First-principles data

PtPdSi2 (Pmc21), (010) surface, 6.1 Å film by PBE -> surface formation energy 1.82 J m-2
O3-LiMoO<sub>2</sub>(11-20) slab, 5.5 Å film by PBEsol -> surface formation energy 1.54 J m-2
CuPt-ordered InGaP<sub>2</sub>(11-20) slab (#160), 6.1 Å film by PET-MAD-S 1.6 (machine-learned potential) -> surface formation energy 0.79 J m-2
HfMoCN(11-20) slab (#156), 9.0 Å film by PBE -> surface formation energy 2.54 J m-2
TaNiSi(110) slab (#216), 4.0 Å film by PBE (remark: doubtful: it includes the strain energy of another functional's geometry) -> surface formation energy 2.02 J m-2
chromium(III) tantalate (CrTaO<sub>4</sub>) (#109), (110) facet, 4.7 Å film by PBEsol -> surface formation energy 1.28 J m-2
elemental magnesium (Mg) (#225), (001) facet, 6.8 Å film by MEAM (force field) -> surface formation energy 0.80 J m-2 [observed: Mg (P63/mmc): mean surface energy = 0.79 J/m²]
Ti<sub>2</sub>GeSi<sub>3</sub>(100) slab (#5), 8.4 Å film by PBEsol -> surface formation energy 1.92 J m-2
ScInN<sub>2</sub>(10-10) slab (#166), 3.8 Å film by PET-OMat-S (machine-learned potential) -> surface formation energy 1.50 J m-2
LuSc<sub>2</sub>N<sub>3</sub>(010) slab (#71), 4.6 Å film by MACE-MPA-0+D3(BJ) (machine-learned potential) -> surface formation energy 1.56 J m-2
AuNiSb<sub>2</sub>(11-20) slab (#164), 4.2 Å film by PBE -> surface formation energy 0.52 J m-2
Mg<sub>2</sub>CdZnO<sub>4</sub>(110) slab (#99), 6.6 Å film by PBE -> surface formation energy 0.56 J m-2
Co<sub>2</sub>Ni<sub>3</sub>(001) slab (#71), 18.4 Å film by LDA (remark: doubtful: it includes the strain energy of another functional's geometry) -> surface formation energy 3.25 J m-2
Ag<sub>4</sub>WO<sub>4</sub>(001) slab (#139), 7.3 Å film by r2SCAN -> surface formation energy 0.57 J m-2
LiGaTe2 (R3m), (11-20) surface, 4.3 Å film by RPBE (remark: doubtful: it includes the strain energy of another functional's geometry) -> surface formation energy 0.07 J m-2
tetragonal γ-lithium metaaluminate(001) slab, 9.4 Å film by WC (remark: doubtful: it includes the strain energy of another functional's geometry) -> surface formation energy 1.64 J m-2